Computed values

At the SCAN+rVV10 level, a S_{O} center (site 4 of 9) in O9 Y1 Zr4 (P1, no. 1) (11.1% S doping) shows a D(E) averaged from about 0.4 eV below to about 0.4 eV above EF of 0.257 states/eV per atom.

At the r²SCAN+SOC level, Cu1 Ga1 Ti1 (P-62m, no. 189) shows a formation energy from the elements of -0.32 eV per atom.

According to r²SCAN, a W_{Cr}^{0} center in Al1 Cr4 W1 (F-43m, no. 216) (24-site supercell) has a D(E) averaged from about 0.4 eV below to about 0.4 eV above EF of 0.585 states/eV per atom.

At the GGA-PBEsol level, a Ce_{Al}^{0} center (4-fold site) in Al4 Ce1 Ge2 Pt1 (R-3m, no. 166) (32-site supercell) shows a mean radial displacement of the defect's first coordination shell (positive outward) of 0.178 Å and a largest displacement magnitude among host-lattice atoms of 0.218 Å.

According to HSE, a (11-20) slab of As2 Ga2 In3 Sb3 (R3m, no. 160) (8.8 Å thin film) has a computed Eg^dir of 1.383 eV.

According to r²SCAN+SOC, the (110) surface of Sc2RuPd (P4/mmm) (4.6 Å film) has an E_surf of 1.70 J/m².

According to r²SCAN+D3(BJ)-ATM+SOC, the (110) surface of TiNbMoAl (P4mm) (4.6 Å film) has a work function of 4.82 eV.

According to GGA-PBEsol, a V_{Bi}^{0} center in Bi2 Hf6 Si1 (P31m, no. 157) (27-atom cell, μi = μi(pure element)) has a formation enthalpy of 3.10 eV.